[ωB97M-V//ωB97X-D3(BJ)] exit-channel complex of the gas-phase NbCl5 + GeH3 → NbCl4 + GeH3Cl abstraction, doublet (remark: not checked against measurements): enthalpy at 298 K relative to the separated reactants = -174.3 kJ/mol
[PBE0-D3(BJ)//ωB97X-D3(BJ)] product complex of the gas-phase protolysis Ni(CH2CHCH2)Cp + HBr → Ni(CH2CHCH2)Br + CpH, singlet (remark: not checked against measurements): enthalpy at 298 K relative to the separated reactants = -57.0 kJ/mol